DFT results

- a-InGaZnO4 model prepared by cooling at 270 K/ps, In atom (bonded to 5 O at 2.09 to 2.19 Å), pristine structure from quench run 7: LAK on r2SCAN geometries (remark: such values missed their lab check, which had only other elements; a learned potential made the glass) QCC C_Q for In-115 215 MHz